DFT results

rev-vdW-DF2 run on cubic SrGeO₃ finished: formation energy = -2.43 eV per atom
DFT-PBEsol run on NbW5Mo2 in I4/mmm finished: resistivity at 300 K = 4.4 μΩ cm
PBE0+SOC run on BaO₃ in Aea2 finished: elastic Debye temperature = 243.8 K
DFT-HSE06 run on Sn₂CdBeAs₄ in I-4 finished: calculated smallest direct gap = 0.796 eV
PET-OMAD-S (machine-learned potential) run on SnRh₅ in Cmmm finished: bulk modulus = 234 GPa
DFT-r2SCAN run on Mo₂LaSi₂C in P4/mmm finished: lattice constant a = 4.236 Å, lattice constant c = 5.480 Å, density = 6.739 g/cm³, mean distance to the nearest neighbour = 2.338 Å
SevenNet-0 (machine-learned potential) run on Sn₃Ge₂Si in I-4m2 finished: formation energy = 0.07 eV per atom
DFT-HSE06 run on Mg4HgS2Se3 in R3m, +3.6% shear strain between [11-20] and [0001] finished: calculated smallest direct gap = 1.688 eV, energy relative to the unstrained cell = 1.646 meV/atom, shear stress = 0.576 GPa
SG4 run on NaAlI4 in I-4 (remark: doubtful: it relaxed to a cell whose proportions differ from the given one's by over 8%) finished: mean electron effective mass = 0.47 electron masses
DFT-PBEsol run on BaAl4 in I4/mmm finished: volume = 22.9 Å³ per atom
DFT-HSE06 run on Sn₃Fe₃Ru₃TiHf₂ in Imm2 finished: calculated smallest direct gap = 1.223 eV
TASK run on Hg₂Mg₃Te₅ in R3m finished: calculated smallest direct gap = 1.153 eV
DFT-PBEsol run on Mo₂W₃Nb₄ in P-3m1 finished: calculated band gap = 0.00 eV
DFT-PBEsol run on B5N2P2As in I-4m2, at 7.5 GPa finished: calculated band gap = 0.00 eV
revTPSS run on InCs₂P in Amm2 finished: mean electron effective mass = 0.81 electron masses
DFT-r2SCAN run on In5Ge in Cmmm, on the lattice of In5Sn finished: density of states within about 0.2 eV of the Fermi level = 0.472 states/eV per atom